Simulation summary

the gas-phase dissociative ionization e⁻ + SiHClI → SiHI + Cl⁺ + 2 e⁻ | ωB97M-V//ωB97X-D3(BJ) (remark: not checked against measurements) | thermodynamic energy threshold E_thr at 0 K 16.22 eV
dissociative electron attachment to gas-phase Ga(NCO)2 producing Ga(NCO)⁻ and NCO | r²SCAN-D4//ωB97X-D3(BJ) (remark: not checked against measurements) | thermodynamic energy threshold E_thr at 0 K 1.73 eV
electron-impact ion-pair formation of S⁺ and O⁻ from gas-phase SO | B2GP-PLYP-D3(BJ)//ωB97X-D3(BJ) (remark: not checked against measurements) | thermodynamic energy threshold E_thr at 0 K 14.17 eV
the gas-phase dissociative electron attachment e⁻ + SiMe2F2 → SiMeF2⁻ + CH3 | r²SCAN-D4//ωB97X-D3(BJ) (remark: not checked against measurements) | thermodynamic energy threshold E_thr at 0 K 2.48 eV
gas-phase dissociative electron attachment e⁻ + HfF2(NMe2) → HfF2⁻ + NMe2 | B2GP-PLYP-D3(BJ)//ωB97X-D3(BJ) (remark: not checked against measurements) | thermodynamic energy threshold E_thr at 0 K 3.19 eV
the gas-phase dissociative ionization e⁻ + ZrCl3(OiPr) → ZrCl2(OiPr) + Cl⁺ + 2 e⁻ | PBE0-D3(BJ)//ωB97X-D3(BJ) (remark: not checked against measurements) | thermodynamic energy threshold E_thr at 0 K 17.95 eV
EI fragmentation BaH + e⁻ → H⁺ + Ba + 2e⁻ in the gas phase | B2GP-PLYP-D3(BJ)//ωB97X-D3(BJ) (remark: not checked against measurements) | thermodynamic energy threshold E_thr at 0 K 15.48 eV
the gas-phase ion-pair formation e⁻ + S(NH2)2 → H2NS⁺ + NH2⁻ + e⁻ | B2GP-PLYP-D3(BJ)//ωB97X-D3(BJ) (remark: not checked against measurements) | thermodynamic energy threshold E_thr at 0 K 10.50 eV
gas-phase dissociative electron attachment e⁻ + InBr3(NHMe2) → InBr3⁻ + HNMe2 | ωB97M-V//ωB97X-D3(BJ) (remark: not checked against measurements) | thermodynamic energy threshold E_thr at 0 K -0.99 eV
dissociative attachment process e + SbCl3(OH2) → Cl⁻ + SbCl2(OH2) in the gas phase | CCSD(T)//ωB97X-D3(BJ) (remark: not checked against measurements) | thermodynamic energy threshold E_thr at 0 K -0.11 eV
dissociative attachment process e + CF3OCHF2 → F⁻ + CHF2OCF2 in the gas phase, parent molecule: difluoromethyl trifluoromethyl ether | r²SCAN-D4//ωB97X-D3(BJ) (remark: not checked against measurements) | thermodynamic energy threshold E_thr at 0 K 2.00 eV
dissociative electron attachment to gas-phase TaOBr2 yielding TaBr2⁻ + O | PBE0-D3(BJ)//ωB97X-D3(BJ) (remark: not checked against measurements; a ground state's spin is unsure) | thermodynamic energy threshold E_thr at 0 K 6.40 eV
gas-phase dissociative ionization e⁻ + Si(O)MeF → Si(O)Me + F⁺ + 2 e⁻ | ωB97M-V//ωB97X-D3(BJ) (remark: not checked against measurements) | thermodynamic energy threshold E_thr at 0 K 23.86 eV
dissociative attachment process e + ZrCl3(OSiH3) → Cl⁻ + ZrCl2(OSiH3) in the gas phase | r²SCAN-D4//ωB97X-D3(BJ) (remark: not checked against measurements) | thermodynamic energy threshold E_thr at 0 K 1.45 eV
gas-phase dissociative electron attachment e⁻ + Ta(CH2Ph)Cl4 → TaCl4⁻ + CH2Ph | PBE0-D3(BJ)//ωB97X-D3(BJ) (remark: not checked against measurements; a ground state's spin is unsure) | thermodynamic energy threshold E_thr at 0 K 0.20 eV
electron-induced cleavage of a free HNCO molecule into neutral CO, the NH⁺ fragment ion and 2 outgoing electrons, parent molecule: isocyanic acid | CCSD(T)//ωB97X-D3(BJ) (remark: a ground state's spin is unsure; spin-contaminated) | thermodynamic energy threshold E_thr at 0 K 17.11 eV
the gas-phase dissociative electron attachment e⁻ + GeF2(NH2) → GeF(NH2) + F⁻ | CCSD(T)//ωB97X-D3(BJ) (remark: not checked against measurements) | thermodynamic energy threshold E_thr at 0 K -0.23 eV
dissociative attachment process e + IrOCl3 → Cl⁻ + IrOCl2 in the gas phase | PBE0-D3(BJ)//ωB97X-D3(BJ) (remark: not checked against measurements) | thermodynamic energy threshold E_thr at 0 K -1.42 eV
the gas-phase dissociative ionization e⁻ + GeHBr → GeH + Br⁺ + 2 e⁻ | ωB97M-V//ωB97X-D3(BJ) (remark: not checked against measurements) | thermodynamic energy threshold E_thr at 0 K 15.08 eV
the gas-phase dissociative ionization e⁻ + Mg(thd)2 → Mg(thd) + thd⁺ (rearranged) + 2 e⁻, thd: 2,2,6,6-tetramethyl-3,5-heptanedionato | r²SCAN-D4//ωB97X-D3(BJ) (remark: not checked against measurements) | thermodynamic energy threshold E_thr at 0 K 11.46 eV
the gas-phase dissociative ionization e⁻ + InMe3(NHMe2) → InMe3 + HNMe2⁺ + 2 e⁻ | ωB97M-V//ωB97X-D3(BJ) (remark: not checked against measurements) | thermodynamic energy threshold E_thr at 0 K 9.00 eV
the gas-phase dissociative ionization e⁻ + HfCl3(NHMe) → HfCl2(NHMe) + Cl⁺ + 2 e⁻ | ωB97M-V//ωB97X-D3(BJ) (remark: not checked against measurements) | thermodynamic energy threshold E_thr at 0 K 18.30 eV
the gas-phase dissociative ionization e⁻ + SnMe2Cl2 → SnMeCl2⁺ + CH3 + 2 e⁻ | B2GP-PLYP-D3(BJ)//ωB97X-D3(BJ) (remark: not checked against measurements) | thermodynamic energy threshold E_thr at 0 K 10.62 eV
the gas-phase ion-pair formation e⁻ + Hf(OEt)3 → Hf(OEt)2⁺ + OEt⁻ + e⁻ | r²SCAN-D4//ωB97X-D3(BJ) (remark: not checked against measurements) | thermodynamic energy threshold E_thr at 0 K 9.32 eV
gas-phase dissociative ionization e⁻ + InH2(NHtBu) → InH(NHtBu)⁺ + H + 2 e⁻ | r²SCAN-D4//ωB97X-D3(BJ) (remark: not checked against measurements) | thermodynamic energy threshold E_thr at 0 K 9.18 eV
gas-phase dissociative ionization e⁻ + mmp → CH3OCH2C(O)CH3⁺ + CH3 + 2 e⁻, parent molecule: 1-methoxy-2-methyl-2-propoxyl radical | CCSD(T)//ωB97X-D3(BJ) (remark: not checked against measurements) | thermodynamic energy threshold E_thr at 0 K 9.27 eV
gas-phase dissociative electron attachment e⁻ + HfCp2(OMe)2 → HfCp2(OMe) + OCH3⁻ | B2GP-PLYP-D3(BJ)//ωB97X-D3(BJ) (remark: not checked against measurements) | thermodynamic energy threshold E_thr at 0 K 2.91 eV
the gas-phase dissociative electron attachment e⁻ + ZnH(OtBu) → ZnH⁻ + OtBu | CCSD(T)//ωB97X-D3(BJ) (remark: not checked against measurements) | thermodynamic energy threshold E_thr at 0 K 3.26 eV
gas-phase dissociative electron attachment e⁻ + AsPhCl2 → AsCl2 + Ph⁻ | PBE0-D3(BJ)//ωB97X-D3(BJ) (remark: not checked against measurements) | thermodynamic energy threshold E_thr at 0 K 2.10 eV
gas-phase dissociative ionization e⁻ + CrO2Me2 → CrO2Me + CH3⁺ + 2 e⁻ | B2GP-PLYP-D3(BJ)//ωB97X-D3(BJ) (remark: not checked against measurements; the double hybrid and the other functionals disagree; spin-contaminated) | thermodynamic energy threshold E_thr at 0 K 14.27 eV
gas-phase ion-pair formation e⁻ + P(OMe) → P⁻ + OCH3⁺ (rearranged) + e⁻ | ωB97M-V//ωB97X-D3(BJ) (remark: not checked against measurements) | thermodynamic energy threshold E_thr at 0 K 9.71 eV
gas-phase dissociative electron attachment e⁻ + TiCp2Me2 → TiCpMe2 + Cp⁻ | PBE0-D3(BJ)//ωB97X-D3(BJ) (remark: not checked against measurements) | thermodynamic energy threshold E_thr at 0 K 1.35 eV